Computed values

Al-doped monoclinic ZrO2 (P21/c) with Al on 12.5% of cation sites and charge-compensating vacancies on 3.12% of O sites, lattice-matched to the polar phase's (001) plane under +2% biaxial strain, own minimum-energy orientation, cation disorder from a single Zr28Al4O62 SQS; LDA (remark: not checked against measurements); shortest edge of the pseudocubic cell: 5.040 Å; middle edge of the pseudocubic cell: 5.084 Å; longest edge of the pseudocubic cell: 5.273 Å
polar orthorhombic (Pca21) HfO2 with N on 3.12% of the anion sites and compensating vacancies on 1.56% of the O sites, clamped to the polar phase's (111) plane at 0% biaxial strain, in its own lowest orientation, Hf32O61N2 cell; r²SCAN+rVV10 (remark: not checked against measurements); shortest edge of the pseudocubic cell: 5.020 Å; middle edge of the pseudocubic cell: 5.061 Å; longest edge of the pseudocubic cell: 5.237 Å
ZrSiO4 (space group I4_1/amd, tetragonal), calcium substitutional on silicon (CaSi), dopant-favourable growth limit, (Δμ_Ca, Δμ_Si) = (-5.95, -7.11) eV with respect to the elements; r²SCAN with HSE06 band edges + a polaron self-interaction correction (remark: not converged with the cell's size; not checked against measurements); formation energy with Fermi level at valence band top (charge -1): 8.35 eV
hexagonal La2O3 (space group P-3m1), N on O's site next to Y on La's site, charge 0, spin 1/2, on the O site with 6 La at a mean 2.73 Å, about Cs symmetry, nucleus: Y with 6 O at 2.24 to 2.73 Å and 1 N at 2.69 Å, part of the defect, 2.69 Å from the atom with the most spin; HSE06 (remark: the isotropic part lacks core polarization); principal ⁸⁹Y hyperfine value (smallest in size): 2.86 MHz; principal ⁸⁹Y hyperfine value (middle in size): 4.22 MHz; principal ⁸⁹Y hyperfine value (largest in size): 4.66 MHz
non-crystalline In–Ga–Zn oxide with [In]:[Ga]:[Zn] = 5:1:3, Ga atom (bonded to 4 O; 3.26 Å from the defect) at an O vacancy (charge 0; the missing O was bonded to 2 In, 1 Ga and 1 Zn; nearest metals In at 1.7 Å, In at 1.9 Å, Zn at 2.6 Å, Ga at 3.2 Å and Ga at 3.3 Å); LAK on r²SCAN geometries (remark: such values missed their lab check; a learned potential made the glass); quadrupole coupling C_Q of ⁷¹Ga: 20.9 MHz
CH2N(ads) → HCN(ads) + H(ads) on θ-CuAl2(001) (Al termination, N precoverage 8.2 nm⁻²), surface cell area 1.46 nm²; harmonic transition-state theory on r²SCAN+rVV10//rev-vdW-DF2 (remark: the same calculation in rev-vdW-DF2 missed its lab check on clean surfaces' barriers; the surface itself rearranges; the layer rearranges into a higher form than its reference, and a lower one may exist; the layer rearranges into a lower form than its reference; the layer has a lower arrangement that the search missed; the search may have missed a lower arrangement of the layer; may include a further rebuilding of the surface); log10 of the backward rate constant in s⁻¹ (300 °C, per site at unit coverages): 10.0
Al2O3 on arsenic-terminated (001) In0.5Ga0.5As, Al atom (bonded to 5 O at 1.84 to 2.21 Å and 1 As at 2.59 Å; bonded to the added O; 1.3 Å into the amorphous Al2O3 from the interface) at an As dangling bond (backed by one Al, one Ga and one In) with added OH (charge -2; 0.1 Å into the In0.5Ga0.5As from the interface) in a stack; r²SCAN ΔSCF on HSE06 geometries (remark: atoms' shifts narrowly missed their lab check; one small model of the interface; the alloy is an ordered stand-in; the passivant doesn't stay bonded at the defect; the defect has rebonded away from its first site; the frozen core made Al's shifts 12% off in test molecules); core-level Al 2p binding-energy shift (relative to the same atom without the defect): -0.75 eV
amorphous In-Ga oxide (In:Ga = 2:1), Ga atom (bonded to 4 O; 3.39 Å from the defect) at interstitial H (charge -1; as H on metal; nearest metals In at 1.7 Å, In at 2.7 Å, In at 2.9 Å, In at 3.3 Å and In at 3.4 Å); LAK on r²SCAN geometries (remark: such values missed their lab check; a learned potential made the glass; usually not the lowest form at this charge; includes a lasting rearrangement of the glass); quadrupole coupling C_Q of ⁷¹Ga: -16.2 MHz